DFT results

At the PBEsol level, a substitutional arsenic impurity at the tellurium site (As_{Te}) in Li8TeS3 in Pm-3m (1 in every 4 substituted) shows a total magnetization of the cell of 1 μB and a maximum site-projected spin moment of 0.221 μB.
At the MGGAC level, a substitutional barium impurity at the strontium site (Ba_{Sr}) in CrScSr3O6 in R-3c (dopant: Ba, 16.7%) (remark: not the ground state) shows a total magnetization of the cell of 6 μB and a maximum site-projected spin moment of 2.783 μB.
At the PBEsol+D3 level, a neutral missing germanium atom (v_{Ge}) in ZnGeN2 in R3m (supercell size: 28 atoms) (remark: doubtful: the moment doesn't fit the electron count, so bands are partly filled on this k-mesh) shows a total magnetization of the cell of 1.777 μB and a maximum site-projected spin moment of 0.992 μB.
According to r2SCAN, neutral rhodium on the cobalt site (Rh_{Co}) in CoRhTi4 in P4/mmm (supercell size: 24 atoms) (remark: doubtful) has a total magnetization of the cell of 1.639 μB and a maximum site-projected spin moment of 1.246 μB.
At the r2SCAN level, a substitutional sodium impurity at the cesium site (Na_{Cs}) (10-fold site) in MnCs3I5 in I4/mcm (1 in every 12 substituted) shows a total magnetization of the cell of 20 μB and a maximum site-projected spin moment of 4.525 μB.
According to r2SCAN, a substitutional arsenic impurity at the oxygen site (As_{O}) (site 3 of 3) in MoInO4F in C2/m (1 in every 16 substituted) has a total magnetization of the cell of 1 μB and a maximum site-projected spin moment of 0.418 μB.
According to r²SCAN+rVV10, a neutral missing fluorine atom (v_{F}) in SnMn2F6 in P-31m (supercell size: 27 atoms) has a total magnetization of the cell of 29 μB and a maximum site-projected spin moment of 4.377 μB.
At the r2SCAN level, a neutral missing zinc atom (v_{Zn}) (next to 3 S and 1 Te) in Zn4Mg2S5Te in P3 (supercell size: 36 atoms) shows a total magnetization of the cell of 2 μB and a maximum site-projected spin moment of 0.406 μB.
At the PBEsol level, Si substituting for P (site 1 of 2) in Al5P2As2Sb in R3m (1 in 8) (remark: doubtful: the moment doesn't fit the electron count, so bands are partly filled on this k-mesh) shows a total magnetization of the cell of 0.555 μB and a maximum site-projected spin moment of 0.056 μB.
According to N12, the neutral oxygen interstitial (O_{i}) in CuAgF6 in P312 (supercell size: 24 atoms) has a total magnetization of the cell of 0.002 μB and a maximum site-projected spin moment of 0.032 μB.
At the HSE06 level, RhFe4Ta in F-43m shows a total magnetization of the cell of 43.3 μB and a maximum site-projected spin moment of 2.882 μB.
According to LDA, a substitutional carbon impurity at the selenium site (C_{Se}) in chalcopyrite AlCuSe2 in I-42d (dopant: C, 12.5%) has a total magnetization of the cell of 0.003 μB and a maximum site-projected spin moment of 0.001 μB.
At the r2SCAN level, a substitutional antimony impurity at the gallium site (Sb_{Ga}) in wurtzite GaAs in P63mc (1 in every 18 substituted) (remark: doubtful) shows a total magnetization of the cell of 0.250 μB and a maximum site-projected spin moment of 0.028 μB.
According to MS1, a neutral missing rubidium atom (v_{Rb}) in NiRb2F5 in P4/mmm (supercell size: 32 atoms) has a total magnetization of the cell of 2.999 μB and a maximum site-projected spin moment of 0.761 μB.
At the r2SCAN level, O substituting for F in CsIF6 in R-3 (1 in 18) shows a total magnetization of the cell of 1 μB and a maximum site-projected spin moment of 0.230 μB.
According to r²SCAN+D3(BJ), a neutral Te-on-Sb antisite in SbTeI in C2/m (36-atom cell) has a total magnetization of the cell of 1 μB and a maximum site-projected spin moment of 0.318 μB.
According to PBEsol0, Sb substituting for Pb in YCuPbS3 in Pnma (1 in 8) has a total magnetization of the cell of 1 μB and a maximum site-projected spin moment of 0.546 μB.
According to r²SCAN+rVV10, neutral cobalt on the selenium site (Co_{Se}) in CoPSe in P213 (supercell size: 48 atoms) has a total magnetization of the cell of 1 μB and a maximum site-projected spin moment of 1.745 μB.
According to AM05, Na substituting for Al (4-fold site) in Ca2Al2O5 in Ima2 (1 in 8) (remark: doubtful: the moment doesn't fit the electron count, so bands are partly filled on this k-mesh) has a total magnetization of the cell of 1.778 μB and a maximum site-projected spin moment of 0.398 μB.
At the rVV10 level, a neutral missing lanthanum atom (v_{La}) in La2SeF2Cl2 in R-3m (supercell size: 28 atoms) (remark: doubtful: the cell, or its vacuum, may be too small for this result) shows a total magnetization of the cell of 1 μB and a maximum site-projected spin moment of 0.523 μB.
At the r²SCAN+rVV10 level, a neutral As vacancy (site 1 of 4) in InGaAs2 in R3 (32-atom cell) (remark: doubtful) shows a total magnetization of the cell of 1 μB.
At the PBEsol level, a substitutional sodium impurity at the iron site (Na_{Fe}) in Ga3Fe in P42/mnm (1 in every 8 substituted) (remark: doubtful) shows a total magnetization of the cell of 0.333 μB and a maximum site-projected spin moment of 0.078 μB.
At the r²SCAN+D4 level, a neutral He interstitial in CuSeO4 in C2/c (36-atom cell) shows a total magnetization of the cell of 6 μB and a maximum site-projected spin moment of 0.697 μB.
At the BLYP level, a substitutional phosphorus impurity at the oxygen site (P_{O}) in IrCa4O6 in R-3c (dopant: P, 8.33%) shows a total magnetization of the cell of 0.968 μB and a maximum site-projected spin moment of 0.251 μB.
According to TASK, a substitutional germanium impurity at the gallium site (Ge_{Ga}) in Al5GaAs6 in P-4m2 (1 in every 4 substituted) (remark: doubtful) has a total magnetization of the cell of 0.126 μB and a maximum site-projected spin moment of 0.023 μB.
According to mBEEF, a neutral La vacancy in La2ZnCrO6 in R-3 (40-atom cell) has a total magnetization of the cell of 5 μB and a maximum site-projected spin moment of 1.918 μB.
According to PBEsol, neutral zinc on the tin site (Zn_{Sn}) in SnZnCu2O4 in C2/m (supercell size: 32 atoms) has a total magnetization of the cell of 2 μB and a maximum site-projected spin moment of 0.181 μB.
At the LDA level, Pb substituting for S in β-GaS in P63/mmc (1 in 16) (remark: doubtful: the moment doesn't fit the electron count, so bands are partly filled on this k-mesh) shows a total magnetization of the cell of 0.625 μB and a maximum site-projected spin moment of 0.079 μB.
At the HSE06 level, a substitutional chromium impurity at the hafnium site (Cr_{Hf}) (site 1 of 2) in Hf4CaS8 in R-3m (1 in every 8 substituted) shows a total magnetization of the cell of 3.857 μB and a maximum site-projected spin moment of 3.570 μB.
According to TASK, a neutral missing sodium atom (v_{Na}) (site 2 of 2) in Na2K3RbAs2 in P3m1 (supercell size: 32 atoms) has a total magnetization of the cell of 1.001 μB and a maximum site-projected spin moment of 0.134 μB.
According to PBEsol, a neutral missing aluminum atom (v_{Al}) (site 5 of 6) in Al6BP7 in R3m (supercell size: 56 atoms) (remark: doubtful) has a total magnetization of the cell of 1.087 μB.
At the PBEsol level, a neutral missing zirconium atom (v_{Zr}) in ZrHfO4 in I41/a (supercell size: 24 atoms) (remark: doubtful: the moment doesn't fit the electron count, so bands are partly filled on this k-mesh) shows a total magnetization of the cell of 2.601 μB and a maximum site-projected spin moment of 0.585 μB.